crystal  symmetry  theory  theoretical direct gap Eg^dir [eV]
YAl3O6  C2/c  HSE06  6.54
elpasolite Rb2NaAlF6  -  HSE06  9.46